Simulation summary

Within BEEF-vdW, Pb₃STe₂ in P3̄m1 is found to have an energy of formation of -0.48 eV per atom.
Within r²SCAN+D3(BJ)-ATM, Al₃Cu₃NbTa in P4mm is found to have a volume of 14.5 Å³ per atom.
Within BEEF-vdW, Al₂BGa₃P₆ in P3m1 is found to have a volume of 19.4 Å³ per atom.
Within SevenNet-l3i5 (machine-learned potential), AgAlIrZr in F4̄3m is found to have an elastic constant C11 of 130.5 GPa, an elastic constant C12 of 162.5 GPa and an elastic constant C44 of -23.35 GPa.
Within optPBE-vdW, BaCdLa₂ in P4mm is found to have a calculated band gap of 0.00 eV.
Within DFT-PBEsol, AlAsGa₂P₂ in Cm is found to have a static permittivity of 12.6.
Within DFT-PBEsol, PbO2 in I41/amd (-3% biaxial strain in the (100) plane) is found to have an energy relative to the unstrained cell of 19.46 meV/atom and a mean in-plane stress, positive in tension of -6.837 GPa.
MgPtSc in Cmcm (-1.5% biaxial strain in the (001) plane) was studied in DFT-r2SCAN (remark: without LO-TO splitting), where its top optical phonon equals 378 cm⁻¹.